Relaxed structures from a DFT study of Y on Ga's site at the perfect basal screw dislocation in GaN (P63mc)

They can include metastable forms and reference structures, such as a clean host or a free molecule. Learned potentials proposed many of the starting structures, and made any amorphous part.

The defect in the dipole's cell (Ga287N288Y), relaxed in r2SCAN:
576
Lattice="16.6421 -15.5336 1.5917 16.5744 15.5336 -1.592 0 0 12.7345" pbc="T T T"
N 23.268 7.443 -0.678
Ga 10.364 8.082 -0.629
N 12.206 7.451 -0.475
Ga 21.43 8.091 -0.51
N 21.435 10.044 -0.492
Ga 12.212 10.658 -0.487
N 21.423 4.877 -0.4
Ga 12.219 5.5 -0.417
N 17.737 7.458 -0.404
Ga 15.897 8.09 -0.397
N 15.901 10.039 -0.401
Ga 17.74 10.679 -0.396
N 15.902 4.865 -0.312
Ga 17.737 5.509 -0.32
N 17.738 12.628 -0.322
Ga 15.9 13.262 -0.299
N 12.203 2.263 -0.182
Ga 21.379 2.927 -0.239
N 17.714 2.274 -0.129
Ga 15.885 2.916 -0.142
N 15.923 -0.317 0.139
Ga 17.75 0.328 0.116
N 21.431 -0.323 0.205
Ga 12.239 0.318 0.183
N 3.869 2.274 0.206
Ga 29.813 2.907 0.187
N 17.766 -2.903 0.325
Ga 15.928 -2.265 0.3
Ga 23.234 0.35 0.273
N 12.245 -2.915 0.391
Ga 21.456 -2.274 0.419
N 10.429 -0.323 0.38
Ga 10.412 -2.267 0.535
N 25.883 2.171 0.513
N 23.292 -2.901 0.628
Ga 7.612 2.903 0.559
N 7.614 4.852 0.609
N 10.404 -5.494 0.659
Ga 23.306 -4.854 0.654
Ga 26.034 5.544 0.672
N 27.011 -5.5 0.936
Ga 6.697 -4.84 0.944
N 9.431 7.442 0.95
Ga 24.19 8.103 0.897
N 6.69 -2.887 0.967
N 24.211 4.853 1.004
Ga 9.444 5.489 0.964
Ga 27.027 -2.292 1.064
Ga 24.166 2.887 1.093
N 20.499 7.462 1.097
Ga 13.135 8.083 1.125
N 13.139 10.03 1.11
Ga 20.504 10.679 1.116
N 28.858 -2.934 1.205
Ga 4.854 -2.269 1.176
N 27.044 -0.354 1.219
N 9.393 2.248 1.243
N 13.146 4.86 1.199
Ga 20.498 5.513 1.196
N 14.975 7.452 1.195
Ga 18.66 8.095 1.181
N 18.664 10.045 1.188
Ga 14.976 10.673 1.192
Ga 6.647 0.35 1.317
N 18.661 4.872 1.278
Ga 14.981 5.502 1.267
N 14.976 12.622 1.277
Ga 18.661 13.266 1.278
N 4.84 -0.319 1.391
Ga 28.85 0.311 1.402
N 20.461 2.275 1.398
Ga 13.133 2.913 1.4
Ga 18.638 2.922 1.44
N 32.547 -0.324 1.456
Ga 1.156 0.326 1.48
N 14.964 2.271 1.465
N 15.056 -13.27 1.733
Ga 18.69 -12.613 1.749
N 18.679 -0.316 1.733
Ga 14.996 0.323 1.714
N 28.803 2.269 1.744
N 13.173 -0.321 1.79
Ga 20.502 0.338 1.751
Ga 4.8 2.925 1.837
N 18.703 -10.662 1.909
Ga 15.029 -10.027 1.92
N 15.008 -2.905 1.908
Ga 18.689 -2.267 1.908
N 13.194 -10.674 1.986
Ga 20.539 -10.022 1.996
N 15.015 -8.077 1.994
Ga 18.697 -7.439 2.007
N 18.697 -5.489 1.998
Ga 15.012 -4.853 1.995
N 20.526 -2.904 2.011
Ga 13.169 -2.27 1.956
N 24.284 -0.319 2.016
Ga 9.445 0.32 1.962
N 6.594 2.242 2.023
Ga 26.96 2.912 1.985
N 20.536 -8.074 2.093
Ga 13.178 -7.43 2.068
N 13.175 -5.486 2.081
Ga 20.537 -4.856 2.071
N 9.462 -2.903 2.169
Ga 24.243 -2.261 2.229
N 26.993 4.86 2.2
Ga 6.665 5.488 2.191
N 9.45 -8.045 2.262
Ga 24.236 -7.452 2.3
N 24.24 -5.498 2.267
Ga 9.471 -4.854 2.263
N 7.628 -5.479 2.514
Ga 26.078 -4.864 2.518
Ga 7.64 -2.255 2.55
N 23.264 7.448 2.51
N 26.065 -2.916 2.609
N 10.389 4.85 2.596
Ga 23.266 5.493 2.603
Ga 10.366 8.081 2.556
N 12.206 7.448 2.709
Ga 21.428 8.093 2.676
N 21.434 10.046 2.693
Ga 12.21 10.667 2.694
N 3.924 -2.902 2.768
Ga 29.781 -2.273 2.819
N 7.688 -0.311 2.759
Ga 26.043 0.33 2.794
N 23.178 2.242 2.792
Ga 10.378 2.907 2.833
N 21.424 4.877 2.788
Ga 12.219 5.499 2.767
N 17.737 7.458 2.78
Ga 15.898 8.091 2.786
N 15.901 10.04 2.782
Ga 17.739 10.679 2.788
N 15.903 4.865 2.872
Ga 17.739 5.508 2.864
N 17.736 12.63 2.861
Ga 15.898 13.265 2.883
N 2.084 -0.318 3.047
N 29.787 -0.322 2.98
Ga 3.906 0.339 3.031
N 12.202 2.263 3.001
Ga 15.888 2.915 3.041
Ga 21.388 2.926 2.956
Ga 31.613 0.32 3.059
N 17.719 2.275 3.053
N 17.779 -13.262 3.323
Ga 15.955 -12.617 3.335
N 15.924 -0.317 3.323
Ga 17.752 0.328 3.299
N 21.438 -0.323 3.389
Ga 12.239 0.318 3.366
N 3.871 2.274 3.391
Ga 29.749 2.914 3.357
N 15.949 -10.668 3.499
Ga 17.782 -10.023 3.508
N 17.766 -2.903 3.508
Ga 15.928 -2.266 3.484
Ga 23.247 0.343 3.464
N 21.466 -10.658 3.589
Ga 12.253 -10.032 3.601
N 17.776 -8.075 3.592
Ga 15.936 -7.44 3.585
N 15.935 -5.491 3.588
Ga 17.773 -4.853 3.582
N 12.245 -2.912 3.576
Ga 21.458 -2.273 3.602
N 10.428 -0.323 3.564
N 25.994 2.247 3.561
N 12.239 -8.079 3.659
Ga 21.466 -7.444 3.7
N 21.468 -5.492 3.679
Ga 12.245 -4.856 3.677
Ga 10.412 -2.267 3.719
Ga 7.613 2.903 3.742
Ga 10.4 -7.433 3.829
N 10.406 -5.485 3.847
Ga 23.307 -4.852 3.836
N 23.294 -2.898 3.809
N 7.615 4.853 3.793
Ga 26.049 5.496 3.834
N 23.303 -8.093 3.87
N 27.013 -5.502 4.121
Ga 6.698 -4.843 4.13
Ga 9.445 5.49 4.148
N 9.432 7.442 4.134
Ga 24.2 8.088 4.079
N 6.691 -2.889 4.153
Ga 27.019 -2.269 4.235
N 24.22 4.853 4.183
Ga 24.214 2.899 4.253
N 20.499 7.461 4.282
Ga 13.134 8.086 4.307
N 13.138 10.034 4.291
Ga 20.504 10.679 4.301
N 28.853 -2.919 4.382
Ga 4.855 -2.27 4.36
N 27.038 -0.326 4.376
N 9.394 2.249 4.427
N 13.145 4.86 4.383
Ga 14.98 5.503 4.45
Ga 20.499 5.512 4.381
N 14.974 7.453 4.377
Ga 18.66 8.095 4.365
N 18.664 10.045 4.371
Ga 14.975 10.674 4.374
Ga 6.648 0.35 4.501
N 18.662 4.872 4.463
N 14.975 12.624 4.459
Ga 18.661 13.267 4.46
N 4.842 -0.319 4.574
N 32.541 -0.319 4.634
Ga 28.849 0.317 4.584
N 14.963 2.271 4.646
N 20.461 2.273 4.584
Ga 13.132 2.913 4.583
Ga 18.64 2.921 4.624
Ga 1.153 0.327 4.661
N 15.008 -13.263 4.896
Ga 18.693 -12.612 4.934
N 18.679 -0.317 4.916
Ga 14.996 0.323 4.896
Ga 20.503 0.337 4.933
N 28.824 2.264 4.939
N 13.173 -0.321 4.974
Ga 4.804 2.926 5.02
N 18.704 -10.662 5.094
Ga 15.02 -10.029 5.101
N 15.006 -2.908 5.091
Ga 13.169 -2.269 5.141
Ga 18.689 -2.267 5.091
Ga 9.446 0.32 5.146
Ga 26.998 2.913 5.112
N 13.185 -10.673 5.166
Ga 20.539 -10.021 5.18
N 15.011 -8.079 5.175
Ga 13.17 -7.445 5.245
Ga 18.697 -7.438 5.191
N 18.697 -5.489 5.182
Ga 15.009 -4.857 5.177
N 20.525 -2.905 5.193
N 24.288 -0.316 5.195
N 6.597 2.242 5.207
N 20.536 -8.074 5.277
N 13.172 -5.497 5.261
Ga 20.537 -4.856 5.254
N 9.463 -8.085 5.43
N 24.243 -5.498 5.448
Ga 9.471 -4.851 5.45
N 9.462 -2.902 5.354
Ga 24.245 -2.261 5.409
N 27.004 4.856 5.378
Ga 6.667 5.489 5.374
Ga 24.237 -7.451 5.482
N 7.633 -5.49 5.698
Ga 26.079 -4.859 5.698
Ga 7.64 -2.254 5.734
N 23.269 7.44 5.693
Ga 10.365 8.084 5.74
N 26.068 -2.909 5.786
N 10.389 4.851 5.78
Ga 23.274 5.482 5.787
N 7.688 -0.31 5.944
N 12.206 7.452 5.893
Ga 21.432 8.09 5.858
N 21.436 10.044 5.876
Ga 12.21 10.667 5.876
N 3.924 -2.902 5.951
Ga 29.779 -2.273 5.999
Ga 26.054 0.322 5.964
N 23.199 2.24 5.966
Ga 10.378 2.908 6.017
N 21.429 4.874 5.971
Ga 12.219 5.501 5.95
Ga 17.736 5.509 6.046
N 17.736 7.458 5.963
Ga 15.896 8.091 5.969
N 15.9 10.04 5.964
Ga 17.739 10.679 5.971
N 17.738 12.629 6.044
Ga 21.402 2.921 6.136
N 15.901 4.865 6.055
Ga 15.899 13.263 6.065
N 2.084 -0.317 6.226
N 29.786 -0.324 6.161
Ga 3.907 0.339 6.213
Ga 31.612 0.32 6.241
N 12.202 2.264 6.184
N 17.711 2.273 6.232
Ga 15.883 2.916 6.223
N 17.765 -13.259 6.499
Ga 15.933 -12.618 6.503
N 15.922 -0.318 6.506
Ga 12.239 0.319 6.55
Ga 17.75 0.327 6.481
Ga 29.759 2.912 6.54
N 21.437 -0.324 6.57
Ga 23.246 0.34 6.642
N 3.872 2.274 6.57
N 15.943 -10.668 6.678
Ga 17.778 -10.025 6.69
N 17.765 -2.904 6.69
Ga 15.927 -2.268 6.667
N 10.429 -0.322 6.747
N 26.007 2.243 6.659
N 21.468 -10.657 6.773
Ga 12.259 -10.031 6.786
N 12.242 -8.081 6.844
N 17.773 -8.075 6.775
Ga 15.933 -7.441 6.766
N 15.934 -5.492 6.77
Ga 17.772 -4.854 6.765
N 12.245 -2.917 6.758
Ga 21.457 -2.275 6.783
Ga 21.467 -7.445 6.883
N 21.468 -5.494 6.861
Ga 12.244 -4.864 6.858
Ga 10.413 -2.266 6.903
Ga 7.613 2.903 6.926
Ga 10.4 -7.45 7.004
N 10.404 -5.497 7.027
Ga 23.307 -4.856 7.016
N 23.292 -2.906 6.985
N 7.615 4.853 6.976
Ga 26.055 5.487 7.014
N 23.304 -8.091 7.054
N 27.011 -5.497 7.305
Ga 6.7 -4.848 7.312
N 6.691 -2.893 7.336
Ga 9.445 5.49 7.331
N 9.432 7.443 7.318
Ga 24.203 8.084 7.261
Ga 27.018 -2.273 7.416
Ga 24.233 2.88 7.441
N 24.227 4.839 7.369
Ga 4.855 -2.271 7.544
N 20.498 7.46 7.463
Ga 13.133 8.088 7.492
Ga 18.659 8.095 7.547
N 13.137 10.037 7.476
Ga 20.504 10.679 7.483
N 28.852 -2.922 7.563
N 27.034 -0.332 7.556
N 9.394 2.249 7.611
N 13.145 4.86 7.566
N 18.658 4.872 7.644
Ga 14.979 5.504 7.633
Ga 20.496 5.512 7.56
N 14.973 7.454 7.561
N 18.664 10.045 7.554
Ga 14.977 10.672 7.558
N 14.98 12.619 7.642
Ga 18.66 13.266 7.644
Ga 6.647 0.351 7.684
N 4.84 -0.32 7.757
N 32.547 -0.322 7.812
Ga 1.158 0.327 7.842
Ga 28.849 0.31 7.767
N 14.962 2.271 7.83
N 20.442 2.269 7.751
Ga 13.131 2.913 7.767
Ga 18.627 2.921 7.8
N 15.015 -13.264 8.078
Ga 18.694 -12.611 8.108
N 18.676 -0.319 8.098
Ga 14.996 0.323 8.079
Ga 20.499 0.334 8.112
N 28.83 2.259 8.122
N 13.173 -0.321 8.156
Ga 4.8 2.926 8.203
Ga 26.992 2.893 8.23
N 18.704 -10.661 8.274
Ga 15.021 -10.028 8.284
N 15.007 -2.908 8.274
Ga 13.169 -2.269 8.322
Ga 18.688 -2.268 8.274
Ga 9.445 0.32 8.33
N 13.187 -10.674 8.353
Ga 20.539 -10.021 8.363
N 15.011 -8.078 8.358
Ga 13.171 -7.445 8.429
Ga 18.697 -7.439 8.373
N 13.172 -5.496 8.444
N 18.697 -5.489 8.365
Ga 15.01 -4.857 8.36
Ga 20.537 -4.858 8.436
N 20.525 -2.907 8.375
N 24.258 -0.342 8.367
N 6.594 2.243 8.39
N 20.536 -8.074 8.46
N 9.462 -2.903 8.535
N 9.466 -8.093 8.611
N 24.243 -5.493 8.633
Ga 9.471 -4.852 8.629
Ga 24.234 -2.275 8.588
N 27.005 4.839 8.572
Ga 6.666 5.489 8.558
Ga 24.238 -7.448 8.667
N 7.635 -5.494 8.882
Ga 26.081 -4.852 8.885
Ga 7.64 -2.254 8.916
N 23.265 7.439 8.874
Ga 10.365 8.084 8.923
N 26.069 -2.897 8.976
N 10.388 4.851 8.963
Ga 23.267 5.483 8.96
Ga 21.429 8.09 9.039
N 3.923 -2.903 9.135
N 7.688 -0.31 9.126
Ga 26.015 0.302 9.12
N 23.122 2.218 9.117
Ga 12.219 5.501 9.134
N 12.205 7.451 9.076
N 17.737 7.458 9.146
N 15.901 10.038 9.148
N 21.435 10.043 9.058
Ga 12.207 10.673 9.061
Ga 29.784 -2.283 9.178
Ga 10.378 2.908 9.2
N 15.901 4.865 9.239
N 21.422 4.874 9.153
Ga 17.736 5.509 9.23
Ga 15.897 8.09 9.153
Ga 17.739 10.679 9.155
N 17.737 12.629 9.228
N 29.801 -0.34 9.331
Ga 21.352 2.923 9.309
Ga 15.898 13.263 9.251
N 2.082 -0.317 9.411
Ga 3.905 0.339 9.397
Ga 31.626 0.319 9.419
N 12.202 2.263 9.368
N 17.712 2.274 9.417
Ga 15.884 2.916 9.407
N 17.783 -13.261 9.675
Ga 15.96 -12.614 9.671
N 15.922 -0.317 9.689
Ga 12.239 0.318 9.733
Ga 17.749 0.327 9.665
N 25.857 2.185 9.661
Ga 29.822 2.906 9.703
N 21.425 -0.33 9.757
Ga 23.23 0.332 9.811
N 3.87 2.274 9.755
N 15.948 -10.665 9.858
Ga 17.782 -10.023 9.872
Ga 15.936 -7.44 9.949
Ga 17.773 -4.854 9.948
N 12.245 -2.912 9.941
N 17.766 -2.904 9.874
Ga 15.927 -2.267 9.85
N 10.428 -0.322 9.931
N 21.467 -10.657 9.956
Ga 12.26 -10.033 9.973
N 12.242 -8.08 10.029
N 17.776 -8.074 9.958
N 15.935 -5.491 9.953
N 21.467 -5.493 10.046
Ga 12.246 -4.856 10.039
Ga 21.452 -2.279 9.969
Ga 21.466 -7.445 10.067
Ga 10.412 -2.266 10.086
Ga 7.612 2.903 10.11
N 23.304 -8.09 10.237
Ga 10.404 -7.434 10.178
N 10.407 -5.487 10.206
Ga 23.305 -4.856 10.203
N 23.289 -2.903 10.174
N 7.614 4.853 10.16
Ga 26.042 5.55 10.19
Ga 24.191 8.101 10.442
N 27.012 -5.497 10.488
Ga 6.699 -4.844 10.492
N 6.69 -2.89 10.517
N 24.225 4.838 10.548
Ga 9.444 5.49 10.514
N 9.431 7.443 10.5
Ga 27.019 -2.243 10.609
Ga 24.126 2.887 10.562
N 20.498 7.462 10.647
Ga 4.854 -2.27 10.727
N 13.145 4.86 10.75
Ga 20.495 5.514 10.745
N 14.974 7.453 10.745
Ga 13.134 8.086 10.674
Ga 18.659 8.095 10.731
N 13.138 10.035 10.657
N 18.664 10.045 10.738
Ga 14.978 10.67 10.742
Ga 20.504 10.679 10.667
N 28.85 -2.909 10.75
N 27.036 -0.269 10.766
N 9.393 2.249 10.794
N 18.658 4.872 10.828
Ga 14.98 5.503 10.817
N 14.982 12.617 10.827
Ga 18.66 13.266 10.828
N 4.84 -0.319 10.941
Ga 6.646 0.35 10.868
N 20.443 2.272 10.947
N 32.541 -0.32 11.002
Ga 1.155 0.326 11.029
Ga 28.905 0.281 10.951
N 14.964 2.271 11.015
Ga 13.132 2.913 10.951
Ga 18.627 2.922 10.99
N 15.067 -13.266 11.24
Ga 18.691 -12.613 11.296
N 13.173 -0.321 11.341
N 18.674 -0.318 11.283
Ga 14.996 0.323 11.264
Ga 20.496 0.336 11.3
N 29.043 2.191 11.285
Ga 4.8 2.926 11.388
N 13.189 -10.672 11.539
N 18.703 -10.662 11.458
Ga 15.025 -10.027 11.467
Ga 20.538 -10.022 11.547
N 15.015 -8.077 11.541
N 18.696 -5.489 11.549
Ga 15.012 -4.853 11.544
N 15.008 -2.905 11.458
Ga 13.169 -2.27 11.507
Ga 18.687 -2.268 11.459
Ga 9.445 0.32 11.513
Y 26.982 2.879 11.451
N 20.536 -8.074 11.644
Ga 13.178 -7.43 11.606
Ga 18.697 -7.439 11.558
N 13.175 -5.486 11.624
Ga 20.536 -4.858 11.622
N 20.524 -2.906 11.563
N 24.274 -0.331 11.572
N 6.594 2.243 11.574
N 9.463 -2.904 11.719
Ga 6.665 5.488 11.741
N 9.455 -8.049 11.78
N 24.242 -5.494 11.818
Ga 9.472 -4.855 11.815
Ga 24.234 -2.273 11.778
N 26.996 5.055 11.777
Ga 24.237 -7.449 11.851
N 7.629 -5.483 12.065
Ga 26.08 -4.854 12.065
Ga 7.641 -2.254 12.099
N 10.388 4.851 12.147
N 26.07 -2.9 12.154
Ga 23.269 5.485 12.156
N 3.923 -2.902 12.318
N 7.688 -0.311 12.31
N 23.171 2.244 12.317
Ga 29.785 -2.289 12.377
Ga 26.008 0.243 12.409
Ga 10.378 2.908 12.384
N 29.801 -0.351 12.551
N 2.082 -0.318 12.596
Ga 3.905 0.339 12.581
Ga 31.619 0.316 12.616
N 17.777 -13.261 12.868
Ga 15.948 -12.623 12.871
N 15.945 -10.67 13.046
N 21.466 -10.658 13.14
Ga 17.78 -10.026 13.057
N 17.774 -8.076 13.143
Ga 15.935 -7.439 13.134
N 15.934 -5.49 13.138
Ga 17.772 -4.853 13.133
Ga 12.279 -9.979 13.164
N 12.26 -8.04 13.21
N 21.468 -5.493 13.23
Ga 12.244 -4.863 13.225
Ga 21.466 -7.444 13.251
N 23.303 -8.092 13.42
Ga 10.4 -7.452 13.375
